Calculated properties

1. PdNiGe (P4/nmm), Pb substituting for Pd, 1 in 8: PET-OMat-S (machine-learned potential) ΔE<sub>sub</sub> 2.95 eV
2. ZrRhAu (I4mm), Mn on the Rh site, 1 in every 9 substituted: r²SCAN ΔE<sub>sub</sub> 0.53 eV
3. La<sub>2</sub>AsSe (Pmmn), Ge on the As site, 1 in every 8 substituted: SevenNet-0 (machine-learned potential) ΔE<sub>sub</sub> 1.50 eV
4. YbPdCu4 (F-43m), Pt substituting for Cu, 1 in 16: HSE06 ΔE<sub>sub</sub> -1.09 eV
5. Mg2CdZnO4 (P3m1), P substituting for O (next to 1 Cd and 3 Zn), 1 in 16: r2SCAN+D3(BJ)-ATM (remark: doubtful: it includes the strain energy of another functional's geometry) ΔE<sub>sub</sub> 4.22 eV
6. L12 PtCu<sub>3</sub>, Ga on the Pt site, 1 in every 8 substituted: HSE06 (remark: doubtful: it includes the strain energy of another functional's geometry) ΔE<sub>sub</sub> -0.20 eV
7. K2NiF4-type Ca2SiO4 (I4/mmm), Ti substituting for Ca, 1 in 10: PBEsol ΔE<sub>sub</sub> 3.80 eV
8. Rh<sub>3</sub>Sn (I4/mmm), Bi on the Sn site, 1 in every 8 substituted: r²SCAN ΔE<sub>sub</sub> 1.34 eV
9. Th3P4-type Pa<sub>3</sub>As<sub>4</sub>, P on the As site, 1 in every 16 substituted: mBEEF (remark: doubtful: it includes the strain energy of another functional's geometry) ΔE<sub>sub</sub> -0.24 eV
10. La<sub>4</sub>InGa<sub>2</sub> (R-3m), Si on the In site, 1 in every 4 substituted: SG4 (remark: doubtful: it includes the strain energy of another functional's geometry) ΔE<sub>sub</sub> -0.12 eV
11. A15 Ta3Au (Pm-3n), Ti substituting for Au, 1 in 8: PBEsol ΔE<sub>sub</sub> -0.49 eV
12. Fe2NiTe2, Ga substituting for Fe in a sheet, 1 in 8: MACE-MPA-0 (machine-learned potential) ΔE<sub>sub</sub> 0.04 eV
13. Ti<sub>3</sub>Ir<sub>2</sub>NiAl<sub>3</sub> (P-62m), Ga on the Al site, 1 in every 9 substituted: r²SCAN ΔE<sub>sub</sub> 0.14 eV
14. BaCu<sub>3</sub>O<sub>4</sub> (Cmmm), Au on the Cu site (site 2 of 2), 1 in every 12 substituted: PBEsol ΔE<sub>sub</sub> 1.54 eV
15. Ga<sub>5</sub>Al<sub>2</sub>P<sub>4</sub>Sb<sub>3</sub> (Cm), S on the Sb site (site 2 of 3), 1 in every 9 substituted: HSE06 (remark: doubtful: it includes the strain energy of another functional's geometry) ΔE<sub>sub</sub> -0.25 eV
16. Ge<sub>6</sub>Si<sub>3</sub>C (Cm), Sn on the Ge site (site 3 of 6), 1 in every 18 substituted: r2SCAN+SOC (remark: doubtful: it includes the strain energy of another functional's geometry) ΔE<sub>sub</sub> 0.74 eV
17. stannite Cu<sub>2</sub>CoGeS<sub>4</sub>, Ga on the Ge site, 1 in every 4 substituted: BEEF-vdW (remark: not the ground state; doubtful: it includes the strain energy of another functional's geometry) ΔE<sub>sub</sub> -0.90 eV
18. AgCdAlTe3 (Cm), Sn substituting for Al, 1 in 6: rMS-RPBEl (remark: doubtful: it includes the strain energy of another functional's geometry) ΔE<sub>sub</sub> 1.18 eV
19. HfNbCoSi<sub>2</sub> (C2/m), Ge on the Si site (next to 3 Co, 4 Hf, 1 Nb and 1 Si), 1 in every 12 substituted: PBEsol ΔE<sub>sub</sub> 0.74 eV
20. BaCaCdSb<sub>2</sub> (Cmc2<sub>1</sub>), Ag on the Cd site, 1 in every 6 substituted: r²SCAN ΔE<sub>sub</sub> 0.73 eV
21. ordered Si<sub>0.5</sub>Ge<sub>0.5</sub> (R3), Co on the Si site (site 3 of 4), 1 in every 24 substituted: PBEsol ΔE<sub>sub</sub> 1.40 eV
22. AuAg<sub>2</sub>In (I-4m2), Hg on the In site, 1 in every 8 substituted: HSE06 ΔE<sub>sub</sub> 0.34 eV
23. Ba<sub>6</sub>IrPt<sub>2</sub> (R-3), Ag on the Ir site, 1 in every 4 substituted: SevenNet-0 (machine-learned potential) ΔE<sub>sub</sub> -0.46 eV
24. super-Cmcm InSb, Si on the In site (site 1 of 2), 1 in every 12 substituted: PET-OMAD-S (machine-learned potential) ΔE<sub>sub</sub> 0.94 eV